First-principles data

tetragonal Sr2Rh4ZnSn3 [P-4m2], neutral vacancy on the Sn sublattice (4-fold site), 30-site supercell
functional: MGGAC
density of states within about 0.4 eV of the Fermi level: 0.434 states/eV per atom

monoclinic Mg2Zn2CdSe4Te [Cm]
functional: SevenNet-l3i5+D3(BJ) (machine-learned potential)
volume: 26 Å³ per atom

orthorhombic Fe4Pd2Pt3 [Fmm2]
functional: r2SCAN
remark: doubtful: the cells may differ in a second way, such as a distortion that only some of them made, so their differences needn't come from the stated change
largest spin moment on one atom: 3.293 μB

Y2CBr2 [R-3m], sheet, 3 layers
functional: HSE06+D3
ionization potential: 6.2 eV

monoclinic Au4AgSn [C2/m]
functional: SevenNet-0 (machine-learned potential)
remark: without LO-TO splitting
top optical phonon: 125 cm⁻¹

FeAsO4 [P-1], neutral Li interstitial, 36-atom cell
functional: r2SCAN+rVV10
remark: doubtful
net spin moment of the cell: 0.175 μB
largest spin moment on one atom: 3.949 μB

MgPt3 [Cmmm], Cd substituting for Mg, 1 in 8
functional: r2SCAN
lattice constant a: 5.637 Å
lattice constant b: 7.650 Å
lattice constant c: 2.847 Å
mean distance from the doped site to its 12 nearest neighbours: 2.818 Å
change in volume per atom: 0.602 %

trigonal ordered Ge1.75Si0.25C [P3m1]
functional: r2SCAN
lattice constant a: 3.437 Å
lattice constant c: 17.69 Å

monoclinic Ga3Al2As4Sb [Cm]
functional: r2SCAN
mean electron mass: 0.08 electron masses

tetragonal PbOsO3 [I4_1/amd], neutral Os self-interstitial, 40-site supercell
functional: r2SCAN+SOC
density of states within about 0.4 eV of the Fermi level: 0.499 states/eV per atom

SnPt2O6, neutral vacancy on the O sublattice (next to 1 Pt and 2 Sn) in a sheet, 27-site supercell
functional: HSE06
remark: doubtful
ionization potential: 7.5 eV

NaSrPb3B3N6 [R-3m]
functional: SCAN
remark: doubtful: it includes the strain energy of another functional's geometry
energy of formation: -0.5 eV per atom